According to LAK ΔSCF on r2SCAN geometries, an O atom (neighbours Zn at 2.05 Å (which has 4 O), Zn at 2.07 Å (4 O), In at 2.26 Å (6 O), In at 2.37 Å (6 O); 3.35 Å from the defect) at an O vacancy holding one H (charge -1; as H on metal; the missing O was bonded to 4 In; nearest metals In at 1.9 Å, In at 2.1 Å, In at 2.3 Å, In at 2.6 Å and Zn at 3.1 Å) in amorphous ternary oxide containing indium and zinc in a mole ratio of 1 to 1 (remark: not checked against measurements; a learned potential made the glass; it may ionize in a larger cell; metals trap two of the electrons, and in HSE06 such forms are almost never as stable as charge +1; without the cell's charged background, about 0.2 eV higher per unit of positive charge) has an O 1s core-level binding energy shift relative to the O average in the defect-free film of -0.74 eV.